monoclinic ordered WReTe0.5S0.5Se3 (Pm, No. 6) by SCAN (remark: doubtful: it includes the strain energy of another functional's geometry) → energy of mixing from WReSSe3 and WReTeSe3 in the Pmn21 structure 1.318 meV/atom